formula; space group; functional; remark; surface-to-bulk band gap ratio (semilocal DFT) [%]
ordered Mg₀.₂₅Cd₀.₇₅Se; P4̄3m, cubic; derived from a search for surface states (r²SCAN+rVV10); -; 95
magnesium orthostannate (Mg₂SnO₄); Pbam, orthorhombic; derived from a search for surface states (r²SCAN); -; 98
Mg₃MoN₄; Pmn2₁, orthorhombic; derived from a search for surface states (r²SCAN); may differ on a face or cut of like energy; 86
Mg₂GaPN₄; I4̄, tetragonal; derived from a search for surface states (r²SCAN); -; 47
HgBeTe₂; I4̄2d, tetragonal; derived from a search for surface states (r²SCAN); may differ on a face or cut of like energy; 100
barium metaniobate (BaNb₂O₆); Pmma, orthorhombic; derived from a search for surface states (r²SCAN); "may differ on a face or cut of like energy; the crystal distorts in a learned potential"; 100
LaSb₃O₉; Cmcm, orthorhombic; derived from a search for surface states (r²SCAN); may differ on a face or cut of like energy; 62
Be2PN3; Cmc21; derived from a search for surface states (r²SCAN); -; 94
Y₃InO₆; Ia3̄, cubic; derived from a search for surface states (r²SCAN); -; 86
scheelite-type lutetium orthovanadate; I4₁/a, tetragonal; derived from a search for surface states (r²SCAN); -; 100
Sn₆SiO₈; F4̄3m, cubic; derived from a search for surface states (r²SCAN); the crystal distorts in a learned potential; 90
Ca₃MoN₄; Pmn2₁, orthorhombic; derived from a search for surface states (r²SCAN); may differ on a face or cut of like energy; 63
Cu₂ZnSiTe₂S₂; C2, monoclinic; derived from a search for surface states (r²SCAN); a learned potential puts a cut that couldn't be used 0.09 J/m² lower; 45
SrDyCuSe₃; Pnma, orthorhombic; derived from a search for surface states (r²SCAN); 4f levels left out; 51
Cd₄BeS₅; I4̄, tetragonal; derived from a search for surface states (r²SCAN); may differ on a face or cut of like energy; 99
2H-SiC; P63mc; derived from a search for surface states (r²SCAN); -; 69
PbIn₂S₄; C2/m, monoclinic; derived from a search for surface states (r²SCAN); a narrow gap among heavy atoms, without spin-orbit coupling; 100
ordered Mg₀.₂₅Hg₀.₅Cd₀.₂₅S; I4̄2m, tetragonal; derived from a search for surface states (r²SCAN+rVV10); -; 100
Ag₂Te₄O₁₁; P1̄, triclinic; derived from a search for surface states (r²SCAN); -; 98
Ag2MgGeO4; I-4; derived from a search for surface states (r²SCAN+rVV10); a learned potential puts a cut that couldn't be used 0.09 J/m² lower; 48
ZnAl2Te4; I-4; derived from a search for surface states (r²SCAN); may differ on a face or cut of like energy; 70
ZnGa₂GeN₄; Pmn2₁, orthorhombic; derived from a search for surface states (r²SCAN); may differ on a face or cut of like energy; 94
SrCd₂P₂; P3̄m1, trigonal; derived from a search for surface states (r²SCAN+rVV10); may differ on a face or cut of like energy; 100
BeAl2SiN4; I-42m; derived from a search for surface states (r²SCAN); may differ on a face or cut of like energy; 78
Tl₂HgSnSe₄; I4̄2m, tetragonal; derived from a search for surface states (r²SCAN); may differ on a face or cut of like energy; 100
ZnTiN2; Pna21; derived from a search for surface states (r²SCAN+rVV10); may differ on a face or cut of like energy; 63
YCu₃Te₃; R3̄, rhombohedral; derived from a search for surface states (r²SCAN+rVV10); may differ on a face or cut of like energy; 76
LaNdSe₃; Pnma, orthorhombic; derived from a search for surface states (r²SCAN+rVV10); 4f levels left out; 100
Sc₂TeSe₂; Immm, orthorhombic; derived from a search for surface states (r²SCAN); may differ on a face or cut of like energy; 100
Dy₂ScNbO₇; Imma, orthorhombic; derived from a search for surface states (r²SCAN); "the crystal distorts in a learned potential; 4f levels left out"; 96
MgGa2SnN4; I-42m; derived from a search for surface states (r²SCAN); may differ on a face or cut of like energy; 73
Cd₃BeS₄; I4̄2m, tetragonal; derived from a search for surface states (r²SCAN+rVV10); may differ on a face or cut of like energy; 100